PBEsol gives Ca₂CrN₃ (P1̄) an arithmetic mean of the Voigt and Reuss shear moduli of 53.51 GPa, a modulus of elasticity (Hill average) of 137.9 GPa, a ν_VRH of 0.289, a polycrystalline longitudinal sound velocity of 7.052 km/s and a transverse acoustic velocity vT in polycrystalline form of 3.842 km/s.
RPA@r²SCAN gives Li₂HfF₆ (lithium hexafluorohafnate) (P312) a formation energy from the elements of -3.56 eV per atom.
AM05 predicts that Ag₂MgSe₄Zr (I4̄) has a mh* (harmonic average over directions) of 1.091 m0.
HISS predicts that AgCo₇CuSn₃ (Imm2) has a computed energy band gap of 0.00 eV.
HSE06 gives MgTaRu2 (P4/mmm) a mean density of states in a window of roughly ±0.2 eV centred on EF of 0.377 states/eV per atom, an average Fermi velocity of 6.443 10⁵ m/s, an arithmetic mean of the Voigt and Reuss shear moduli of 98.58 GPa, a modulus of elasticity (Hill average) of 251.2 GPa, a C11 of 399.4 GPa and a C12 of 130.8 GPa.
HSE06 gives Mn₄Ti₅W (P4/mmm) a V/N of 13.5 Å³/atom.
r²SCAN predicts that TiAgCuAl (F-43m) has a V/N of 15.0 Å³/atom.
SevenNet-0 (machine-learned potential) predicts that Ti6ZnBi2 (P-62m) has an arithmetic mean of the Voigt and Reuss shear moduli of 28.75 GPa, a modulus of elasticity (Hill average) of 79.38 GPa, a C11 of 156.1 GPa, a C12 of 98.85 GPa, a C13 of 98.83 GPa and a C33 of 113.7 GPa.